First-principles data

| Crystal | Symmetry | System | Functional | Remark | Result |
|---|---|---|---|---|---|
| step Ru(acac)3* → Ru(CH3C(O)CHC(CH2)O)(acac)2* + H* on the (0001) face of ruthenium precovered by 13.2 Al atoms per nm² | - | 1.59 nm² cell, acac: acetylacetonate | rev-vdW-DF2 | this method missed its lab check on clean surfaces' barriers; the surface itself rearranges; the search may have missed a lower arrangement of the layer | intrinsic activation energy of the surface step, from the adsorbed reactant 0.71 eV |
| Si on Hf's site near the interface of monoclinic HfO2(001) on amorphous SiO2 | - | distance from interface 1 into m-HfO2: 3.9 Å, site bonded to 7 oxygen atoms | TASK | one site in one model; a metastable level in HSE06; the same calculation in HSE06 missed its lab check | trap energy above the monoclinic HfO2 valence band, 0/-1 transition 4.92 eV; trap energy above the monoclinic HfO2 valence band, -1/-2 transition 4.74 eV |
| zinc-blende InP | F-43m | Au on In's site, charge +1, spin 3/2, about Td symmetry, nucleus: In with 4 P at 2.56 Å, 7.24 Å from the atom with the most spin, mean of 12 alike | HSE06 hybrid DFT | the ground state is unsure; the isotropic part lacks core polarization | ¹¹⁵In HFC tensor principal value closest to zero -0.82 MHz; A(¹¹⁵In) principal value (second largest in magnitude) -2.32 MHz; largest-magnitude principal component of the indium-115 hyperfine interaction -2.32 MHz |
| hexagonal La2O3 | P-3m1 | interstitial O, net spin 0 μB at charge +2 and 1 μB at charge +1, in a metastable form at charge +1 | DD-r2SCAN | one charge is never the lowest (negative U); one vibration describes it poorly; such values missed their lab check | effective mode energy in charge state +2, one-dimensional +2/+1 configuration coordinate 66 meV; effective mode energy in charge state +1, one-dimensional +2/+1 configuration coordinate 21 meV |
| reaction AlCpCl2* → AlCpCl* + Cl* on Al/Cu-terminated η2-CuAl(001) (axes b < c < a) | - | - | harmonic transition-state theory on rev-vdW-DF2 | this method missed its lab check on barriers | log10 of the rate constant of the forward reaction in s⁻¹ at 200 °C 9.8; log10 of the rate constant of the forward reaction in s⁻¹ at 300 °C 10.5; log10 of the rate constant of the forward reaction in s⁻¹ at 400 °C 10.9; common logarithm of the rate constant of the back reaction in s⁻¹ per site, at 300 °C and unit coverages 12.9; log10 of the reaction probability per gas-surface collision at 300 °C 0.0 |
| Si(NH2)2(OH)-NH2 + NH4⁺/HF2⁻ reaction in water (Si–N cleavage, silicon nitride cluster model) | - | 1 M pre-complexed etchant, +3 explicit H2O, associative route | PBE0-D3(BJ)/SMD//B3LYP-D4 | this method missed its lab check | Gibbs free energy of the reactant complex relative to the separated reactants at 25 °C -12.2 kJ/mol; Gibbs free energy change at 25 °C from the separated reactants to transition state 1 (Si-F bond-forming step) 14.9 kJ/mol; G(adduct intermediate) − G(separated reactants) at 25 °C -36.2 kJ/mol; free energy of the second transition state (Si–N bond breaking) relative to the isolated reactants at 25 °C -16.0 kJ/mol; product-complex free energy at 25 °C, referenced to the free reactants -93.2 kJ/mol |
| platinum dialuminide (PtAl2) | Fm-3m | titanium substituting for platinum, Δμi ≤ 0 and vacancy E_f ≥ 0 as the only bounds on the rich limits, no limits from other compounds | r2SCAN meta-GGA | not checked against measurements | defect formation energy of dissolved Ti, Pt-rich chemical potentials, bulk Ti reference 4.60 eV; defect formation energy of dissolved Ti, Al-rich chemical potentials, bulk Ti reference 1.70 eV |
| amorphous In-Zn-O with In:Zn = 1:5 | - | Zn atom (bonded to 3 O; to 4 O without the defect; 2.74 Å from the defect) at an O vacancy with one H 2.7 Å away (charge -1; as H on metal; the missing O was bonded to 4 Zn; the metals nearest to the vacant site are Zn at 1.6 Å, Zn at 1.7 Å, Zn at 1.7 Å, Zn at 2.8 Å and Zn at 3.1 Å) | r2SCAN meta-GGA | not checked against measurements; a learned potential made the glass; metals trap two of the electrons, and in HSE06 such forms are almost never as stable as charge +1; without the cell's charged background, about 0.2 eV higher per unit of positive charge; with the core hole its sign may differ | initial-state Zn 1s binding energy relative to the average for zinc in the defect-free film 0.82 eV; initial-state Zn 1s core-level binding energy shift relative to the same atom in the defect-free structure 0.69 eV |